Compound, Space group, Case, Method, Remark, Result
ordered CoGe0.25Si0.75, Pm, -, r2SCAN+rVV10, -, net moment 0.2 μB per atom
In2TeSe, -, sheet, HSE06@PBE, doubtful, ionization potential 5.8 eV